Relaxed structures from a DFT study of Ga on In's site at the In core of the 30° Shockley partial in InP (F-43m)

They can include metastable forms and reference structures, such as a clean host or a free molecule. Learned potentials proposed many of the starting structures, and made any amorphous part.

The defect in the perfect supercell (GaIn287P288, charge +2), relaxed in r2SCAN:
576
Lattice="21.7031 -20.4618 0 21.7031 20.4618 0 0 0 16.707" pbc="T T T"
P 21.703 -17.904 -0.001
In 24.115 -17.051 -0.001
P 16.881 -14.497 0
P 24.118 -14.491 -0.001
In 19.292 -13.643 0
In 26.529 -13.638 0
P 12.058 -11.085 0
P 19.294 -11.083 0
P 26.534 -11.079 -0.001
In 14.469 -10.233 0
In 21.705 -10.23 0
In 28.946 -10.226 -0.001
P 14.469 -7.673 -0.001
P 21.708 -7.671 0
In 9.644 -6.822 0
In 16.881 -6.821 0.001
In 24.12 -6.82 0.001
P 9.645 -4.263 -0.001
P 16.88 -4.261 0
P 24.116 -4.261 0.001
P 31.351 -4.263 0.001
P 38.579 -4.262 0.003
In 4.82 -3.411 0
In 12.056 -3.411 0
In 19.291 -3.409 0.001
In 26.527 -3.41 0.002
P 4.822 -0.852 -0.001
P 12.057 -0.851 -0.001
P 26.526 -0.851 0.002
P 40.992 -0.854 0.001
P 19.29 -0.849 0.001
In -0.003 -0.001 -0.001
In 7.233 0.001 0
In 14.468 0.001 0.001
In 21.702 0.001 0.002
In 28.938 -0.001 0.003
In 36.17 -0.01 0
P 36.172 2.55 0
P 7.234 2.56 0
P 14.468 2.561 0
P 21.702 2.561 0.001
P 28.938 2.558 0.002
In 9.645 3.413 -0.001
In 16.878 3.415 0.002
In 24.114 3.411 0.002
In 31.351 3.404 0.002
In 38.582 3.405 0
P 9.647 5.973 0
P 16.877 5.975 0.001
P 24.113 5.97 0.001
P 31.35 5.964 0.001
In 12.057 6.825 0.001
In 19.29 6.823 0.002
In 26.525 6.82 0.002
In 33.761 6.817 0
P 12.056 9.383 0.004
P 19.288 9.381 0.002
P 26.524 9.379 0.001
In 21.7 10.231 0.002
In 28.936 10.229 0.001
P 21.696 12.79 0.002
P 28.935 12.788 0.001
In 24.108 13.641 0.002
P 24.112 16.2 0
In 19.287 17.05 0.001
In 20.498 -17.052 2.088
P 20.5 -14.492 2.088
P 27.732 -14.493 2.088
In 15.675 -13.644 2.088
In 22.911 -13.64 2.087
P 15.676 -11.084 2.088
P 22.914 -11.081 2.087
P 30.143 -11.082 2.09
In 10.851 -10.233 2.089
In 18.087 -10.231 2.089
In 25.325 -10.229 2.088
P 10.85 -7.673 2.088
P 18.089 -7.672 2.089
P 25.335 -7.67 2.085
P 32.556 -7.673 2.091
In 13.262 -6.822 2.088
In 20.5 -6.82 2.089
In 27.751 -6.821 2.081
In 34.964 -6.82 2.055
P 6.027 -4.263 2.088
P 13.262 -4.262 2.088
P 20.498 -4.26 2.089
P 27.735 -4.262 2.088
P 34.968 -4.263 2.092
In 8.438 -3.411 2.088
In 15.674 -3.41 2.089
In 22.909 -3.409 2.09
In 30.146 -3.413 2.091
In 37.376 -3.41 2.092
P 1.203 -0.853 2.087
P 8.439 -0.852 2.088
P 15.674 -0.85 2.089
P 22.909 -0.85 2.09
P 30.146 -0.854 2.089
P 37.378 -0.852 2.09
In 3.615 -0.001 2.088
In 10.85 0.001 2.088
In 18.084 0.003 2.09
In 25.32 0 2.091
In 32.562 -0.019 2.082
In 39.788 -0.001 2.09
P 32.559 2.544 2.086
P 3.617 2.558 2.087
P 10.851 2.561 2.087
P 18.084 2.563 2.09
P 25.32 2.559 2.09
P 39.79 2.558 2.089
In 6.028 3.41 2.089
In 13.262 3.414 2.089
In 20.496 3.412 2.09
In 27.732 3.409 2.091
In 34.967 3.405 2.088
P 13.261 5.974 2.089
P 20.495 5.972 2.09
P 27.731 5.969 2.09
P 34.968 5.964 2.088
In 8.44 6.821 2.09
In 15.666 6.842 2.081
In 22.907 6.821 2.091
In 30.144 6.817 2.09
P 15.658 9.407 2.072
P 22.905 9.38 2.09
P 30.143 9.377 2.089
In 10.85 10.232 2.093
In 18.076 10.237 2.086
In 25.317 10.23 2.09
P 18.054 12.795 2.071
P 25.315 12.789 2.09
In 20.473 13.641 2.082
In 27.727 13.639 2.09
P 20.492 16.2 2.089
In 22.904 17.05 2.088
P 21.704 -17.903 4.176
In 24.114 -17.052 4.176
P 16.882 -14.493 4.177
P 24.115 -14.493 4.176
In 19.294 -13.641 4.177
In 26.526 -13.641 4.178
P 12.058 -11.085 4.176
P 19.295 -11.082 4.176
P 26.527 -11.082 4.177
In 14.47 -10.232 4.177
In 21.706 -10.23 4.176
In 28.938 -10.231 4.179
P 14.47 -7.673 4.176
P 21.71 -7.67 4.176
P 28.942 -7.672 4.178
In 9.642 -6.823 4.177
In 16.882 -6.821 4.178
In 24.123 -6.821 4.175
In 31.352 -6.82 4.181
P 9.644 -4.263 4.176
P 16.881 -4.261 4.177
P 24.117 -4.261 4.177
P 31.35 -4.262 4.18
P 38.582 -4.261 4.18
In 4.819 -3.413 4.177
In 12.056 -3.411 4.176
In 19.291 -3.408 4.179
In 26.529 -3.412 4.178
In 33.761 -3.414 4.182
P 4.821 -0.853 4.176
P 12.056 -0.851 4.176
P 26.529 -0.852 4.178
P 33.763 -0.856 4.179
P 40.994 -0.851 4.178
P 19.29 -0.848 4.179
In -0.001 0 4.177
In 7.232 -0.001 4.177
In 14.467 0.002 4.177
In 21.703 0.002 4.179
In 28.94 -0.002 4.178
In 36.172 -0.001 4.179
P 7.233 2.558 4.176
P 14.467 2.562 4.177
P 21.702 2.561 4.179
P 28.939 2.557 4.178
P 36.173 2.558 4.178
In 9.644 3.41 4.177
In 16.876 3.422 4.176
In 24.114 3.411 4.179
In 31.353 3.402 4.175
In 38.584 3.41 4.178
P 9.645 5.969 4.177
P 16.871 5.984 4.172
P 24.112 5.97 4.179
P 31.351 5.962 4.176
In 12.055 6.822 4.179
In 19.286 6.826 4.177
In 26.525 6.82 4.179
In 33.762 6.817 4.177
P 12.056 9.38 4.18
P 19.282 9.385 4.175
P 26.523 9.379 4.179
In 14.464 10.238 4.176
In 21.695 10.233 4.177
In 28.936 10.228 4.179
P 14.459 12.796 4.162
P 21.686 12.792 4.172
P 28.933 12.788 4.179
In 16.871 13.642 4.176
In 24.101 13.64 4.175
P 24.11 16.199 4.176
In 19.289 17.052 4.179
In 20.498 -17.052 6.265
P 20.499 -14.492 6.265
P 27.732 -14.493 6.266
In 15.676 -13.642 6.266
In 22.91 -13.641 6.265
P 15.677 -11.082 6.265
P 22.911 -11.082 6.265
P 30.143 -11.083 6.267
In 10.851 -10.234 6.265
In 18.089 -10.23 6.266
In 25.322 -10.231 6.266
P 10.851 -7.674 6.265
P 18.091 -7.671 6.266
P 25.324 -7.672 6.266
P 32.556 -7.673 6.27
In 13.263 -6.822 6.265
In 20.504 -6.82 6.266
In 27.735 -6.821 6.268
In 34.967 -6.822 6.273
P 6.025 -4.264 6.265
P 13.263 -4.262 6.264
P 20.499 -4.26 6.266
P 27.734 -4.262 6.267
P 34.967 -4.263 6.27
In 8.437 -3.412 6.265
In 15.674 -3.409 6.266
In 22.911 -3.411 6.267
In 30.144 -3.411 6.269
In 37.377 -3.41 6.269
P 1.205 -0.852 6.265
P 8.438 -0.853 6.265
P 22.91 -0.851 6.266
P 30.145 -0.852 6.267
P 37.378 -0.851 6.267
P 15.673 -0.849 6.265
In 3.616 -0.001 6.265
In 10.85 -0.001 6.265
In 18.083 0.008 6.266
In 25.322 -0.001 6.267
In 32.557 -0.003 6.269
In 39.789 0 6.267
P 3.617 2.558 6.264
P 10.85 2.559 6.265
P 18.08 2.569 6.266
P 25.322 2.558 6.266
P 32.557 2.555 6.267
P 39.79 2.559 6.266
In 6.028 3.409 6.266
In 13.261 3.412 6.266
In 20.494 3.415 6.267
In 27.734 3.408 6.267
In 34.968 3.409 6.267
P 13.261 5.971 6.267
P 20.491 5.975 6.266
P 27.732 5.968 6.266
P 34.968 5.968 6.265
In 8.439 6.82 6.266
In 15.67 6.828 6.267
In 22.904 6.823 6.267
In 30.146 6.814 6.267
P 15.667 9.388 6.268
P 22.901 9.383 6.267
P 30.144 9.375 6.266
In 10.85 10.231 6.269
In 18.079 10.234 6.267
In 25.314 10.231 6.266
P 18.075 12.793 6.268
P 25.307 12.79 6.266
In 20.487 13.641 6.268
In 27.722 13.638 6.266
P 20.494 16.2 6.267
In 22.905 17.051 6.266
P 21.703 -17.903 8.353
In 24.114 -17.052 8.353
P 16.882 -14.493 8.354
P 24.115 -14.493 8.353
In 19.293 -13.641 8.354
In 26.526 -13.641 8.355
P 12.058 -11.085 8.354
P 19.295 -11.082 8.354
P 26.527 -11.082 8.355
In 14.47 -10.232 8.354
In 21.706 -10.23 8.355
In 28.938 -10.231 8.356
P 14.47 -7.673 8.353
P 21.71 -7.671 8.356
P 28.942 -7.672 8.356
In 9.643 -6.823 8.353
In 16.882 -6.821 8.354
In 24.124 -6.821 8.36
In 31.352 -6.821 8.359
P 9.644 -4.263 8.353
P 16.881 -4.261 8.353
P 24.117 -4.262 8.356
P 31.351 -4.263 8.357
P 38.581 -4.261 8.356
In 4.819 -3.413 8.355
In 12.056 -3.411 8.353
In 19.291 -3.408 8.354
In 26.529 -3.412 8.357
In 33.762 -3.414 8.36
P 4.821 -0.853 8.354
P 12.056 -0.851 8.353
P 26.529 -0.853 8.356
P 33.763 -0.856 8.357
P 40.994 -0.851 8.355
P 19.29 -0.848 8.353
In -0.001 0 8.354
In 7.232 -0.001 8.354
In 14.467 0.002 8.354
In 21.703 0.002 8.354
In 28.94 -0.002 8.357
In 36.173 -0.001 8.356
P 7.233 2.558 8.354
P 14.467 2.562 8.354
P 21.702 2.561 8.353
P 28.939 2.557 8.356
P 36.173 2.558 8.355
In 9.644 3.41 8.354
In 16.875 3.422 8.357
In 24.113 3.411 8.354
In 31.353 3.401 8.36
In 38.584 3.41 8.355
P 9.645 5.969 8.354
P 16.871 5.984 8.361
P 24.112 5.971 8.353
P 31.352 5.962 8.356
In 12.055 6.822 8.356
In 19.285 6.826 8.357
In 26.524 6.82 8.354
In 33.762 6.817 8.355
P 12.056 9.38 8.357
P 19.282 9.386 8.359
P 26.523 9.379 8.353
In 14.465 10.238 8.362
In 21.695 10.233 8.357
In 28.936 10.228 8.354
P 14.459 12.796 8.382
P 21.685 12.792 8.362
P 28.933 12.788 8.353
In 16.871 13.642 8.361
In 24.101 13.64 8.358
P 24.11 16.199 8.354
In 19.288 17.052 8.356
In 20.498 -17.052 10.442
P 20.5 -14.492 10.442
P 27.732 -14.493 10.442
In 15.675 -13.644 10.444
In 22.911 -13.64 10.442
P 15.676 -11.084 10.442
P 22.914 -11.081 10.443
P 30.143 -11.082 10.444
In 10.851 -10.233 10.442
In 18.087 -10.232 10.443
In 25.325 -10.229 10.445
P 10.85 -7.673 10.441
P 18.088 -7.672 10.442
P 25.336 -7.67 10.448
P 32.556 -7.673 10.448
In 13.262 -6.822 10.441
In 20.5 -6.82 10.443
P 6.027 -4.263 10.442
P 13.262 -4.262 10.441
P 20.498 -4.26 10.442
P 27.736 -4.262 10.446
P 34.967 -4.263 10.448
In 8.438 -3.411 10.442
In 15.674 -3.41 10.442
In 22.909 -3.41 10.443
In 30.146 -3.413 10.447
In 37.376 -3.41 10.445
P 1.203 -0.853 10.443
P 8.439 -0.851 10.442
P 15.674 -0.85 10.442
P 22.909 -0.85 10.442
P 30.146 -0.855 10.446
P 37.378 -0.852 10.444
In 3.614 -0.001 10.442
In 10.85 0.001 10.442
In 18.084 0.004 10.442
In 25.32 0 10.443
In 39.788 -0.001 10.444
P 32.559 2.543 10.448
P 3.616 2.558 10.442
P 10.851 2.561 10.442
P 18.084 2.564 10.442
P 25.32 2.559 10.442
P 39.79 2.558 10.443
In 6.027 3.41 10.443
In 13.262 3.414 10.443
In 20.495 3.413 10.443
In 27.732 3.409 10.444
In 34.967 3.404 10.445
P 13.261 5.974 10.444
P 20.494 5.972 10.442
P 27.731 5.969 10.442
P 34.967 5.964 10.443
In 8.44 6.821 10.443
In 22.906 6.821 10.443
In 30.144 6.817 10.443
P 22.905 9.381 10.443
P 30.143 9.377 10.442
In 10.851 10.231 10.446
In 18.075 10.238 10.449
In 25.317 10.23 10.443
P 25.315 12.789 10.442
In 27.727 13.639 10.442
P 20.491 16.199 10.445
In 22.904 17.049 10.444
In 27.752 -6.821 10.455
In 34.963 -6.819 10.49
In 32.562 -0.02 10.456
In 15.666 6.843 10.452
P 15.658 9.407 10.466
P 18.052 12.796 10.466
In 20.472 13.641 10.454
P 21.703 -17.904 12.53
In 24.114 -17.051 12.531
P 16.881 -14.497 12.531
P 24.118 -14.491 12.53
In 19.292 -13.643 12.531
In 26.529 -13.638 12.532
P 12.058 -11.085 12.53
P 19.294 -11.084 12.531
P 26.534 -11.079 12.533
In 14.469 -10.233 12.531
In 21.705 -10.231 12.531
In 28.946 -10.226 12.536
P 14.469 -7.673 12.529
P 21.708 -7.671 12.531
P 28.972 -7.667 12.544
In 9.644 -6.822 12.53
In 16.881 -6.821 12.531
In 24.12 -6.82 12.532
P 9.645 -4.263 12.53
P 16.88 -4.261 12.53
P 24.116 -4.261 12.531
P 31.35 -4.263 12.536
P 38.579 -4.262 12.533
In 4.82 -3.411 12.531
In 12.056 -3.411 12.53
In 19.291 -3.409 12.531
In 26.527 -3.41 12.533
P 4.822 -0.852 12.53
P 12.057 -0.851 12.529
P 26.526 -0.851 12.532
P 33.768 -0.886 12.545
P 40.992 -0.853 12.532
P 19.29 -0.849 12.53
In -0.003 -0.001 12.532
In 7.233 0.001 12.531
In 14.468 0.001 12.531
In 21.702 0.001 12.531
In 28.938 -0.001 12.533
In 36.17 -0.011 12.536
P 36.172 2.55 12.533
P 7.234 2.56 12.531
P 14.468 2.561 12.53
P 21.702 2.561 12.531
P 28.938 2.558 12.532
In 9.645 3.413 12.531
In 16.878 3.416 12.531
In 24.113 3.411 12.532
In 31.351 3.404 12.533
In 38.582 3.405 12.533
P 9.646 5.973 12.531
P 16.877 5.976 12.532
P 24.113 5.97 12.531
P 31.35 5.964 12.531
In 12.056 6.825 12.534
In 19.289 6.823 12.532
In 26.525 6.82 12.532
In 33.761 6.817 12.531
P 12.056 9.383 12.534
P 19.288 9.382 12.532
P 26.524 9.379 12.531
In 21.699 10.231 12.532
In 28.936 10.229 12.531
P 21.695 12.79 12.532
P 28.935 12.788 12.53
In 24.108 13.641 12.531
P 24.112 16.2 12.531
In 19.286 17.05 12.534
In 31.392 -6.819 12.557
In 33.773 -3.452 12.558
In 14.451 10.271 12.56
In 16.835 13.644 12.56
P 14.393 12.842 12.659
In 20.492 -17.058 14.619
P 20.497 -14.498 14.618
P 27.743 -14.482 14.619
In 15.675 -13.644 14.62
In 22.908 -13.643 14.618
P 15.676 -11.084 14.618
P 22.912 -11.083 14.618
P 30.169 -11.058 14.62
In 10.851 -10.233 14.619
In 18.087 -10.232 14.62
In 25.324 -10.23 14.62
In 32.583 -10.192 14.623
P 10.851 -7.674 14.618
P 18.088 -7.672 14.619
P 25.329 -7.671 14.62
P 32.698 -7.621 14.623
In 13.262 -6.822 14.618
In 20.5 -6.82 14.619
In 27.742 -6.821 14.621
Ga 34.963 -6.82 14.628
P 34.966 -4.415 14.624
P 6.027 -4.263 14.619
P 13.262 -4.262 14.618
P 20.498 -4.26 14.619
P 27.733 -4.262 14.621
In 37.35 -3.451 14.623
In 8.438 -3.411 14.619
In 15.674 -3.41 14.619
In 22.909 -3.41 14.62
In 30.143 -3.411 14.623
P 1.206 -0.85 14.618
P 8.439 -0.852 14.618
P 15.674 -0.85 14.619
P 22.908 -0.85 14.62
P 30.144 -0.852 14.621
P 37.363 -0.885 14.621
In 3.617 0.002 14.619
In 10.85 0 14.618
In 18.084 0.003 14.62
In 25.32 0 14.621
In 32.558 -0.011 14.623
In 39.775 -0.018 14.62
P 32.557 2.549 14.62
P 39.784 2.545 14.62
P 3.621 2.563 14.618
P 10.851 2.56 14.618
P 18.084 2.563 14.619
P 25.32 2.559 14.62
In 6.032 3.418 14.619
In 13.262 3.412 14.62
In 20.496 3.412 14.62
In 27.732 3.409 14.621
In 34.966 3.405 14.62
P 13.262 5.971 14.62
P 20.496 5.971 14.62
P 27.731 5.968 14.62
P 34.967 5.965 14.619
In 8.452 6.84 14.62
In 15.671 6.826 14.621
In 22.907 6.821 14.62
In 30.144 6.817 14.62
P 15.672 9.385 14.623
P 22.906 9.38 14.62
P 30.143 9.377 14.619
In 18.083 10.232 14.621
In 25.318 10.23 14.62
P 18.08 12.79 14.622
P 25.315 12.79 14.619
In 20.49 13.642 14.621
In 27.728 13.639 14.62
P 20.495 16.2 14.62
In 22.907 17.052 14.619
P 14.394 12.842 16.592
P 28.971 -7.668 16.698
In 31.391 -6.819 16.69
In 33.773 -3.451 16.691
P 33.768 -0.885 16.699
In 14.451 10.271 16.687
In 16.836 13.644 16.686
